r2SCAN+rVV10 predicts that InNaI₄ in P2₁/c has a VB1–VB2 splitting of 0.00 eV. r2SCAN+rVV10 gives CsRb4H5 in Immm a VB1–VB2 splitting of 0.01 eV. r2SCAN+rVV10 gives Ca₂Rb₂SbP in P4mm a VB1–VB2 splitting of 0.00 eV. r²SCAN predicts that ZnSr₂O₂Cl₂ in I4/mmm has a VB1–VB2 splitting of 1.49 eV. r²SCAN gives CsLi7(P2O7)2 in P-1 a VB1–VB2 splitting of 0.00 eV. r²SCAN predicts that Sm2UN4 in Pbam has a VB1–VB2 splitting of 0.17 eV. r²SCAN gives PdY₂O₄ in Pbca a VB1–VB2 splitting of 0.00 eV. r2SCAN+rVV10 gives C₂₄H₂₀BCs in I4̄2m a VB1–VB2 splitting of 0.00 eV. r²SCAN predicts that Mg₂La₃Sb₃O₁₄ in R3̄m has a VB1–VB2 splitting of 0.00 eV. r²SCAN gives Re₂Sm₃O₉ in P1̄ a VB1–VB2 splitting of 0.90 eV. r²SCAN predicts that half-Heusler BiCoHf has a VB1–VB2 splitting of 0.00 eV. r²SCAN predicts that RuAsSe in P2₁ has a VB1–VB2 splitting of 0.21 eV. r2SCAN+rVV10 predicts that CaRbIBr₂ in P4mm has a VB1–VB2 splitting of 0.00 eV. r2SCAN+rVV10 predicts that PdAg₂Cs₂Br₆ in C2/m has a VB1–VB2 splitting of 0.17 eV. r²SCAN gives RuVAs in F4̄3m a VB1–VB2 splitting of 0.00 eV. r2SCAN+rVV10 predicts that HfRaS₃ in Pm3̄m has a VB1–VB2 splitting of 0.00 eV. r2SCAN+rVV10 predicts that PtH₁₄C₁₀O₄ in P1̄ has a VB1–VB2 splitting of 0.68 eV. r²SCAN gives ScTbO₃ in Pnma a VB1–VB2 splitting of 0.04 eV. r²SCAN gives InTl₂NaF₆ in Fm3̄m a VB1–VB2 splitting of 0.00 eV. r2SCAN+rVV10 predicts that C₄H₃N₃O₄ in P2₁/c has a VB1–VB2 splitting of 0.00 eV. r2SCAN+rVV10 gives C₁₆H₁₆O₅ in P2₁ a VB1–VB2 splitting of 0.00 eV. r²SCAN predicts that low carnegieite (AlNaSiO₄) has a VB1–VB2 splitting of 0.00 eV. r²SCAN predicts that PbRa₄O₅ in I4 has a VB1–VB2 splitting of 0.44 eV. r²SCAN predicts that SmB₃O₆ in C2/c has a VB1–VB2 splitting of 0.12 eV. r2SCAN+rVV10 gives Sr2Ag2US6 in C2/m a VB1–VB2 splitting of 0.73 eV. r2SCAN+rVV10 gives CaLaBiTe in R3m a VB1–VB2 splitting of 0.00 eV. r²SCAN gives ZrGa₂Ba₃O₈ in P3̄m1 a VB1–VB2 splitting of 0.00 eV. r²SCAN gives AlPO4-31 in R-3 a VB1–VB2 splitting of 0.00 eV. r²SCAN predicts that GaKO₂ in Pbca has a VB1–VB2 splitting of 0.00 eV. r²SCAN gives Rh₂TiHfSb₂ in Pm a VB1–VB2 splitting of 0.00 eV. r2SCAN+rVV10 gives K₄OSe in P2₁/c a VB1–VB2 splitting of 0.00 eV. r²SCAN predicts that theta-AlF₃ has a VB1–VB2 splitting of 0.03 eV.